| Formula | Space group | System | Theory | Remark | Result |
|---|---|---|---|---|---|
| rutile CrO2 | P42/mnm | neutral O vacancy, 24-atom cell | vdW-DF2 | - | density of states within about 0.4 eV of the Fermi energy 0.331 states/eV per atom; DOS spin polarization near EF 99.08 %; net magnetic moment of the simulation cell (spin only) 18 μ_B; largest on-site spin moment 2.340 μ_B |
| Mo6PtAl | Pm-3 | substitutional gallium impurity at the platinum site (GaPt), 1 in 4 | PBEsol | - | density of states within about 0.4 eV of the Fermi energy 0.652 states/eV per atom |
| WTiSi2 | P-6m2 | substitutional hafnium impurity at the tungsten site (HfW), 1 in 9 | optB88-vdW | - | density of states within about 0.4 eV of the Fermi energy 0.551 states/eV per atom |
| CuAl3 | Pm-3m | - | r2SCAN | - | density of states within about 0.4 eV of the Fermi energy 0.337 states/eV per atom |
| RuPtPd4Bi6 | R-3 | - | AM05 | - | density of states within about 0.4 eV of the Fermi energy 0.559 states/eV per atom; energy relative to the composition-weighted average of PtPd2Bi3 and RuPd2Bi3 in their R-3c forms -0.040 meV atom⁻¹ |
| CaF2-type CoSi2 | - | neutral cobalt self-interstitial (Co_i), 24-atom cell | AM05 | - | density of states within about 0.4 eV of the Fermi energy 0.347 states/eV per atom |
| ordered Hf0.8Zr0.2N | C2/m | neutral hafnium monovacancy (VHf) (site 1 of 2), 30-atom cell | r2SCAN | - | density of states within about 0.4 eV of the Fermi energy 0.220 states/eV per atom |
| NbHf3O8 | C222 | - | PBE+U | doubtful | density of states within about 0.4 eV of the Fermi energy 0.330 states/eV per atom |
| ordered WNbAs0.5P1.5 | Fmm2 | neutral tungsten-on-niobium antisite defect (WNb), 24-atom cell | PBE | - | density of states within about 0.4 eV of the Fermi energy 0.414 states/eV per atom |
| TaSiC2 | P63mc | neutral Si-on-Ta antisite, 32-atom cell | r2SCAN | - | density of states within about 0.4 eV of the Fermi energy 0.290 states/eV per atom |
| RuNiSi4 | P4/mmm | Pt substituting for Ru, 1 in 4 | vdW-DF-cx | - | density of states within about 0.4 eV of the Fermi energy 0.281 states/eV per atom |
| Zr3Ta4C7 | C2/m | - | rev-vdW-DF2 | - | density of states within about 0.4 eV of the Fermi energy 0.285 states/eV per atom |
| TaPtSe4 | C2/c | - | optB88-vdW | - | density of states within about 0.4 eV of the Fermi energy 0.501 states/eV per atom |
| FeI2 | - | substitutional gallium impurity at the iron site (GaFe) in a sheet, under +0.5% of biaxial strain in its plane, 25% Ga | r2SCAN | not the ground state; doubtful: the average over energy may be far from the value at the Fermi level itself, and can even change the other way | density of states within about 0.4 eV of the Fermi energy 0.321 states/eV per atom |
| BaCd2Sb2 | P-3m1 | neutral antimony monovacancy (VSb), 30-atom cell | PBEsol | - | density of states within about 0.4 eV of the Fermi energy 0.129 states/eV per atom |
| Sn2PbSiGe4 | Pm | - | r2SCAN+rVV10 | - | density of states within about 0.4 eV of the Fermi energy 0.087 states/eV per atom |
| TiNbCN | R3m | substitutional zirconium impurity at the titanium site (ZrTi), 1 in 7 | PBE | - | density of states within about 0.4 eV of the Fermi energy 0.347 states/eV per atom |
| MgCuO2 | I4_1/amd | neutral copper monovacancy (VCu), 32-atom cell | LDA | - | density of states within about 0.4 eV of the Fermi energy 0.361 states/eV per atom |
| HfWN | P31m | - | rev-vdW-DF2 | - | density of states within about 0.4 eV of the Fermi energy 0.310 states/eV per atom |
| Co3NiB2 | Fmm2 | - | PBE | - | density of states within about 0.4 eV of the Fermi energy 1.055 states/eV per atom; DOS spin polarization near EF -41.47 %; largest on-site spin moment 0.799 μ_B |
| L12 ScPt3 | - | neutral nitrogen at an interstitial site (N_i), 32-atom cell | r2SCAN | - | density of states within about 0.4 eV of the Fermi energy 0.481 states/eV per atom |
| ordered Hf0.5Zr0.5NbN2 | Pmm2 | - | PBE | - | density of states within about 0.4 eV of the Fermi energy 0.367 states/eV per atom |
| PtGe2 | Pnnm | substitutional arsenic impurity at the germanium site (AsGe), 1 in 16 | PBEsol | - | density of states within about 0.4 eV of the Fermi energy 0.349 states/eV per atom |
| ordered Ti0.5Hf0.5WSi2 | Pmm2 | - | LAK | - | density of states within about 0.4 eV of the Fermi energy 0.438 states/eV per atom |
| BaIrAgIn2 | I4mm | substitutional palladium impurity at the silver site (PdAg), 1 in 5 | TPSS | - | density of states within about 0.4 eV of the Fermi energy 0.595 states/eV per atom |
| MAX-phase Ti2AlN | - | substitutional zinc impurity at the aluminum site (ZnAl), 12.5% Zn | LDA | - | density of states within about 0.4 eV of the Fermi energy 0.435 states/eV per atom |
| TaNbP2 | Cm | - | PBEsol | - | density of states within about 0.4 eV of the Fermi energy 0.209 states/eV per atom |
| LiMnAs | P4/nmm | neutral carbon at an interstitial site (C_i), 24-atom cell | PBE | - | density of states within about 0.4 eV of the Fermi energy 0.242 states/eV per atom; net magnetic moment of the simulation cell (spin only) 0.000 μ_B; largest on-site spin moment 3.723 μ_B |
| CoPtNi2Si4 | P2_1/m | - | WC | - | density of states within about 0.4 eV of the Fermi energy 0.306 states/eV per atom |
| MoCrAl | I4mm | neutral Cr vacancy, 27-atom cell | PBE | doubtful | density of states within about 0.4 eV of the Fermi energy 0.747 states/eV per atom |
| ordered Sn0.375Ge0.625 | R3m | neutral germanium monovacancy (VGe) (site 4 of 5), 32-atom cell | LDA | - | density of states within about 0.4 eV of the Fermi energy 0.233 states/eV per atom |
| SnPbSi3Ge5 | Cm | - | PBEsol | - | density of states within about 0.4 eV of the Fermi energy 0.079 states/eV per atom; energy relative to the composition-weighted average of Sn2Si3Ge5 and Pb2Si3Ge5 in their Imm2 forms 1.200 meV atom⁻¹ |